DFT (PBE) gives the V_Na^{×} defect in NaNCO (R3m) (32-atom supercell) a calculated widest gap near the Fermi level of 4.492 eV and a calculated gap between filled and empty levels of 0.000 eV. PBE0@PBE predicts that AlGa5N6 (Cm) has a calculated widest gap near the Fermi level of 4.231 eV and a calculated gap between filled and empty levels of 4.231 eV.